## Sc4PdGa3 (Pmm2), v_{Ga}^{0} (site 1 of 3), 32-atom simulation cell, with respect to the elemental phases
r2SCAN+SOC results
E_f: 2.1 eV

## La2Cr2CSi2 (I4/mmm)
r²SCAN results
a: 4.015 Å
c lattice constant: 16.38 Å

## NaLi2Sb (Fm-3m)
r2SCAN+rVV10 results
theoretical band gap: 1.2 eV

## In8Sn3 (C2/m), (1 0 0) face, slab thickness = 10.2 Å
PBEsol results
work function: 3.9 eV

## Au3Al (Fmmm)
HSE06 results
theoretical band gap: 0.0 eV

## In7GaSe6S2 (P3m1), neutral Ga-on-In antisite (site 7 of 7), 48-atom cell
HSE06+D3(BJ) results
theoretical width of the largest electronic gap close to EF: 1.219 eV
theoretical energy of the lowest unoccupied state relative to the highest occupied state: 1.219 eV

## Ca4YIn5 (P4/mmm), (110) surface, 5.4 Å film
HISS results
work function: 3.3 eV

## Cd5HgSe6 (R3), Bi_{Se} (site 3 of 4), substituted fraction x = 1/12
r2SCAN+D3(BJ) results
total magnetic moment per cell: 1 Bohr magnetons
largest on-site spin moment: 0.294 Bohr magnetons

## Ca2GeTe3 (Immm)
PBE0 results
theoretical band gap: 2.2 eV

## Ni6In2N (Fm-3m), v_{In}^{0}, 36-atom simulation cell, with respect to the elemental phases
LDA results
remark: doubtful: it includes the strain energy of another functional's geometry
E_f: 2.6 eV

## PtTa2S6 (C2/m)
LDA results
electronic DOS in a window of about ±0.4 eV centered on the Fermi energy: 0.141 states/eV per atom

## Al2Se2Te (Immm)
HSE06 results
volume: 24 Å3/atom

## Mg2AgF5 (Cmcm), v_{F}^{0} (site 1 of 3), 48-atom supercell
HSE06 results
theoretical width of the largest electronic gap close to EF: 2.379 eV
theoretical energy of the lowest unoccupied state relative to the highest occupied state: 1.140 eV
total magnetic moment per cell: 1 Bohr magnetons
largest on-site spin moment: 0.201 Bohr magnetons

## Co4GaAl3 (Pmmm), v_{Al}^{0} (site 1 of 2), 32-atom simulation cell, with respect to the elemental phases
AM05 results
remark: doubtful: it includes the strain energy of another functional's geometry
E_f: 3.5 eV

## Ti3NSe (Cmcm), Br_{Se}, substituted fraction x = 1/6
HSE06 results
electronic DOS in a window of about ±0.4 eV centered on the Fermi energy: 0.436 states/eV per atom

## Pb4GeSe5 (I4)
LDA results
effective mass of electrons: 0.39 m_0